First-principles data

Crystal, Symmetry, System, Theory, Conduction band minimum below the vacuum level [eV]
(100) orthorhombic CaGeO₃ perovskite surface, -, d_slab = 10.6 Å, r2SCAN, 4.2
(100) orthorhombic NaO surface, Immm, d_slab = 12.5 Å, vdW-DF-C09, 1.6
(010) orthorhombic GeO₂ surface, Pna2₁, d_slab = 10.8 Å, HSEsol, 5.2
(112̄0) rhombohedral CuGeAsSe surface, R3m, d_slab = 3.9 Å, BEEF-vdW, 4.4